Simulation summary

- ReMo3S8 in #187: r2SCAN+D3(BJ)-ATM (remark: doubtful: it includes the strain energy of another functional's geometry) enthalpy of formation -0.89 eV/atom
- ZnCd2Cl6 in #164: PET-MAD-S 1.6+D3(BJ) (machine-learned potential) enthalpy of formation -1.40 eV/atom
- In4CuZnO8 in #216: PBE enthalpy of formation -1.32 eV/atom
- BiRuSr2O6 in #123: PBE enthalpy of formation -1.69 eV/atom